compound; space group; system; functional; remark; result; experiment
La2BiO5; C2; N substituting for O (site 2 of 5), 1 in 20; PBEsol; -; calculated gap between filled and empty levels 0.465 eV; -
W2V2S5Se3; P3m1; -; GAM; -; "density of states within about 0.4 eV of the Fermi level 0.225 states/eV per atom; spin polarisation near the Fermi level -20.40 %; largest spin moment on one atom 1.217 μB"; -
Pd7In; I4/mmm; (100) surface, 3.9 Å thick film; HSE06; -; density of states within about 0.2 eV of the Fermi level 0.627 states/eV per atom; -
delta-Pd2Al3; -; Zn incorporated on the Pd sublattice, site fraction 1/18; PBEsol; -; substitution energy 1.83 eV; -
Zr4CuC2; Cmcm; neutral B at an interstitial site, 28-atom simulation cell; r2SCAN; -; density of states within about 0.4 eV of the Fermi level 0.551 states/eV per atom; -
Ba2Sc2CuAgSe6; Pm; -; PBEsol; -; formation energy -1.48 eV/atom; -
MgCd4O5; I4/m; (001) surface, 9.2 Å film; HSE06; -; calculated smallest direct gap 1.898 eV; -
In4AlP4Sb; I-4m2; As incorporated on the P sublattice (next to 4 In), site fraction 1/12; DD-RSH-CAM+SOC; -; "calculated widest gap near the Fermi level 0.735 eV; calculated gap between filled and empty levels 0.735 eV"; -
Cd2SnZn2Te5; Cm; neutral vacancy on the Te sublattice (next to 2 Zn), 30 atoms per supercell, pure elements as reference; BLYP; doubtful: it includes the strain energy of another functional's geometry; formation energy 0.25 eV; -
silver antimony sulfide; P2/c; (001) surface, 10.8 Å thick film; MS1; -; electron affinity 3.90 eV; -
HgPtCl6; C2/m; sheet, 2-layer slab; SCAN+rVV10; -; electron affinity 5.40 eV; -
TiO; P-62m; Fe substituting for Ti (6-fold site), 1 in 18; r2SCAN; -; substitution energy 3.46 eV; -
Ba8Cu5AuZn2; Fmm2; -; PBEsol; -; mean distance from Cu to its 2 nearest neighbours 2.566 Å; -
hcp silver; -; (10-11) surface, 4.4 Å thick film; r2SCAN; -; calculated band gap 0.00 eV; bulk Ag (phase not stated): band gap 0 eV (a metal, no gap)
Sc2CuGe2; C2/m; -; r2SCAN; -; density of states within about 0.4 eV of the Fermi level 0.534 states/eV per atom; -
TaNb3As2P2; C2; neutral As vacancy (site 2 of 2), 32-atom cell; r2SCAN; -; "mean outward shift of the defect site's first shell of neighbours 0.002 Å; largest shift of a host atom 0.050 Å"; -
CaZnAl; Imm2; (100) surface, 9.0 Å thick film; EV93; doubtful; density of states within about 0.2 eV of the Fermi level 0.648 states/eV per atom; -
Ta2Pd18In3Ga; I4/mmm; -; r2SCAN; -; formation energy -0.51 eV/atom; -
NaIn2I3; Immm; -; LDA; -; mean electron effective mass 0.33 m_e; -
Cs2NiP2S6; P2_1/c; neutral vacancy on the P sublattice, 44 atoms per supercell, pure elements as reference; HSE06; -; formation energy 3.11 eV; -
Pd6Au5In; Immm; neutral Pd vacancy (next to 7 Au, 1 In and 4 Pd), 36-atom cell; r2SCAN; -; density of states within about 0.4 eV of the Fermi level 0.407 states/eV per atom; -
SrSnF6; R-3; -; r2SCAN; -; "calculated widest gap near the Fermi level 6.703 eV; calculated gap between filled and empty levels 6.703 eV"; -
AsP3; R3m; -; optPBE-vdW; -; density of states within about 0.4 eV of the Fermi level 0.178 states/eV per atom; -
Mo2NiAl9; P1; neutral Mo-on-Al antisite (site 5 of 5), 36-atom cell, from the pure elements; PET-OMAD-S (machine-learned potential); -; formation energy 0.90 eV; -